Compound & System & Method & Remark & Result \\
\hline
clean ruthenium (0001) surface & tricarbonyl(trimethylenemethane)ruthenium adsorbed on a full inhibitor layer of isopropanol (bound by iPrOH → C3H7O* + ½ H2; 3.8 per nm²), 1.57 nm² cell, gas at 10 Pa & transition-state theory on rev-vdW-DF2//r²SCAN+rVV10 & not checked against measurements; it binds more strongly between the inhibitors; with estimated vibrations & log10 θ$_{mol}$,eq (fractional, non-reactive) at 250 °C -11.0 \\
methylated amorphous SiO$_{2}$ as a model for SiOCH, with 2.8 Si–CH$_{3}$ nm⁻² and 1.4 OH nm⁻² & dimethylbis(methylcyclopentadienyl)hafnium adsorbed, 1.45 nm² cell, gas at 10 Pa & transition-state theory on optB88-vdW//r²SCAN+rVV10 & not checked against measurements; one patch of a glass that a learned potential made; the slab may have a lower form & log10 θ$_{mol}$,eq (fractional, non-reactive) at 250 °C -4.9 \\
clean molybdenum (110) surface & 2,2,6,6-tetramethyl-3,5-heptanedione (enol) adsorbed, 1.54 nm² cell, gas at 10 Pa & transition-state theory on optB88-vdW//r²SCAN+rVV10 & not checked against measurements & log10 θ$_{mol}$,eq (fractional, non-reactive) at 250 °C 0.0 \\
clean tungsten (110) surface & (cyclopentadienyl)tris(dimethylamido)zirconium adsorbed on a full inhibitor layer of aniline (bound by aniline → C6H6N* + ½ H2; 2.0 per nm²), 1.48 nm² cell, gas at 10 Pa & transition-state theory on rev-vdW-DF2//r²SCAN+rVV10 & not checked against measurements; its electronic state is in doubt; with estimated vibrations & log10 θ$_{mol}$,eq (fractional, non-reactive) at 250 °C -6.7 \\
amorphous HfO$_{2}$ surface bearing 6.7 OH groups per nm² & tetrakis(dimethylamido)hafnium adsorbed on a full inhibitor layer of benzenethiol (bound by PhSH + OH* → C6H5S* + H2O; 4.2 per nm²), less one molecule per cell,, 1.19 nm² cell, gas at 10 Pa & transition-state theory on HSE06-D3(BJ)//r²SCAN+rVV10 & not checked against measurements; one patch of a glass that a learned potential made; with estimated vibrations & log10 θ$_{mol}$,eq (fractional, non-reactive) at 250 °C -6.8 \\
bare TiN(100) & MoCl5 adsorbed on a full inhibitor layer of acetic acid (bound by AcOH → C2H3O2* + ½ H2; 5.6 per nm²), less one molecule per cell,, 1.78 nm² cell, gas at 10 Pa & transition-state theory on optB88-vdW//r²SCAN+rVV10 & not checked against measurements; with estimated vibrations & log10 θ$_{mol}$,eq (fractional, non-reactive) at 400 °C 0.0 \\
(0001) surface of β-Si$_{3}$N$_{4}$ with 6.0 OH and 6.0 NH groups per square nanometre & tricarbonyl(1,3-cyclohexadiene)ruthenium adsorbed, 1.50 nm² cell, gas at 10 Pa & transition-state theory on ωB97M-V//r²SCAN+rVV10 & not checked against measurements; the slab has a lower form & log10 θ$_{mol}$,eq (fractional, non-reactive) at 250 °C -8.0 \\
clean copper (111) surface & RuO4 adsorbed on a full inhibitor layer of trichloro(propyl)silane (bound by Si(nPr)Cl3 → SiC3H7Cl2* + Cl*; 2.0 per nm²), 1.48 nm² cell, gas at 10 Pa & transition-state theory on rev-vdW-DF2//r²SCAN+rVV10 & not checked against measurements; it binds more strongly between the inhibitors; with estimated vibrations & log10 θ$_{mol}$,eq (fractional, non-reactive) at 250 °C -7.1 \\